DFT results

Bi₂MgO₆Pt (space group P2₁/c); r2SCAN; ε_inf 6.55; lattice contribution to the permittivity ε_latt 20.4; real part of the refractive index 2.56; Δn 0.289; optical reflectivity at photon energies below Eg 0.192; electronic contribution to the polarizability 19.5 Å³ per formula unit